{"compound": "MgScIr₂Ga₂", "system": "film with its surfaces parallel to the (112̄0) planes, approx. thickness 9 Å, Ge instead of the outermost Ga", "method": "HSE", "remark": "doubtful", "work function [eV]": 4.42}
{"compound": "YTi₂Ga₂", "space_group": "I4/mmm", "system": "(100) slab, 8.0-Å-thick slab", "method": "SCAN+rVV10", "work function [eV]": 3.81}
{"compound": "PtCuZn3", "space_group": "C2/c", "system": "(001) surface, 6.5 Å film", "method": "AM05", "work function [eV]": 4.51}
{"compound": "YScMn₂CSi₂", "space_group": "Cm", "system": "(010) slab, 5.5-Å-thick slab", "method": "r²SCAN", "work function [eV]": 3.92}
{"compound": "Pt₂In₃", "space_group": "P3̄m1", "system": "(0001) slab, 5.5-Å-thick slab", "method": "r²SCAN", "remark": "doubtful", "work function [eV]": 4.34}
{"compound": "Ca₂Cu₃", "system": "film with its surfaces parallel to the (101̄0) planes, approx. thickness 11 Å, Sr instead of the outermost Ca", "method": "GGA-PBEsol", "work function [eV]": 2.89}
{"compound": "Ag₂Cu₇", "space_group": "Immm", "system": "(110) slab, 6.3-Å-thick slab", "method": "GGA-PBEsol", "work function [eV]": 4.79}
{"compound": "TiPd₄Al₃", "space_group": "R3̄m", "system": "(112̄0) slab, 4.3-Å-thick slab", "method": "GGA-PBEsol", "work function [eV]": 4.71}